First-principles data

An O atom (bonded to 2 In, 1 Ga and 1 Zn; 2.63 Å from the defect) at an O vacancy holding one H (charge -1; as H on metal; the missing O was bonded to 2 In, 1 Ga and 1 Zn; nearest metals Ga at 1.8 Å, In at 2.1 Å, In at 2.2 Å, Zn at 2.2 Å and In at 3.5 Å) in amorphous oxide with a metal composition of In:Ga:Zn = 5:1:3 was studied in r2SCAN (remark: such values missed their lab check; a learned potential made the glass; it may ionize in a larger cell; metals trap two of the electrons, and in HSE06 such forms are almost never as stable as charge +1), where its quadrupole coupling C_Q of ¹⁷O equals -1.63 MHz and its field-gradient asymmetry η equals 0.74.
Within LAK on r2SCAN geometries, an O atom (bonded to 2 In and 1 Ga; 3.03 Å from the defect) at interstitial H (charge -1; as H on metal; nearest metals In at 1.8 Å, In at 2.1 Å, In at 3.1 Å, Ga at 3.3 Å and Ga at 3.3 Å) in amorphous In-Ga oxide (In:Ga = 1:1) (remark: such values missed their lab check; a learned potential made the glass; usually not the lowest form at this charge; includes a lasting rearrangement of the glass) is found to have a quadrupole coupling C_Q of ¹⁷O of 4.61 MHz.
An O atom (bonded to 1 In and 3 Zn; 3.30 Å from the defect) at interstitial H (charge -1; as a hydroxyl; nearest metals Zn at 2.6 Å, In at 2.6 Å, In at 2.9 Å, In at 2.9 Å and In at 3.0 Å) in amorphous In-Ga-Zn oxide (In:Ga:Zn = 2:1:2) was studied in HSE06 on r2SCAN geometries (remark: such values missed their lab check; a learned potential made the glass; it may ionize in a larger cell; metals trap two of the electrons, and in HSE06 such forms are almost never as stable as charge +1), where its quadrupole coupling C_Q of ¹⁷O equals 1.56 MHz.
Within r2SCAN with semicore states, an O atom (bonded to 2 In and 1 Ga at 1.82 to 2.13 Å) in amorphous oxide with a metal composition of In:Ga:Zn = 10:1:1 (quenched, defect-free, sample ID 5) (remark: such values missed their lab check; a learned potential made the glass) is found to have a quadrupole coupling C_Q of ¹⁷O of 5.76 MHz.